First-principles data

r²SCAN predicts that an O atom (bonded to 1 In, 1 Ga and 2 Zn; 3.28 Å from the defect) at interstitial H (charge -1; as H on metal; nearest metals Zn at 1.7 Å, Ga at 1.9 Å, In at 3.0 Å, In at 3.3 Å and Zn at 3.4 Å) in glassy InGaZnO₄ (remark: not checked against measurements; a learned potential made the glass; usually not the lowest form at this charge; without the cell's charged background, about 0.2 eV higher per unit of positive charge; with the core hole its sign may differ) has an initial-state O 1s binding-energy shift (relative to its element's mean in the defect-free film) of -0.34 eV and an initial-state O 1s binding-energy shift (relative to the same atom without the defect) of -0.10 eV.